Compound  Space group  Functional  Shear modulus of elasticity [GPa]  Young's modulus [GPa]
CsZnAmSe2S  Cmcm  r2SCAN meta-GGA  17  42